AlBe7F30K8Li5 (Pmm2) by r2SCAN+rVV10 => cell volume per atom 15.5 Å³ per atom
Ba2NbO4 (I4/mmm) by PBEsol => cell volume per atom 15.7 Å³ per atom
BO3Tl (R-3c) by r2SCAN => cell volume per atom 11.5 Å³ per atom
Lu2PdPt (Fm-3m) by r2SCAN => cell volume per atom 19.8 Å³ per atom